Computed values

Within DFT-PBEsol, ScNiMg (space group P-62m) is found to have a lowest optical phonon at the zone centre (negative if imaginary) of 99.68 cm⁻¹, a resistivity from phonons at 300 K (in the basal plane) of 122.5 μΩ cm, a resistivity from phonons at 300 K (along c) of 50.46 μΩ cm, an electron-phonon coupling constant λ of 0.609 and an electrons' mean free path at 300 K of 2.227 nm.